Calculated properties

| Compound | Case | Method | Remark | r(Si_attacked–O_molecule) [Å] |
|---|---|---|---|---|
| hydrogenated a-SiCN containing 39 atom % H (Si36N22C28H54 supercell) | reaction Si-CH3 + H2O → Si-OH + CH4 of one molecule with one Si-CH3 bond, at one 1.86 Å bond picked as typical, with the attacked Si bonded to 2 N and 2 C, and the leaving C to 3 H and 1 Si at angles of 110°, 110° and 113° to the bond, in the product | r²SCAN+rVV10 | the glass is a bond-switching model | 1.65 |
| non-crystalline SiC hydrogenated to 42 at.% H (cell formula Si40C44H60) | reaction Si-CH3 + H2O → Si-OH + CH4 of one molecule with one Si-CH3 bond, at one 1.89 Å bond picked as typical, with the attacked Si bonded to 4 C, and the leaving C to 3 H and 1 Si at angles of 104°, 109° and 122° to the bond, in the product | r²SCAN+rVV10 | the glass is a bond-switching model | 1.67 |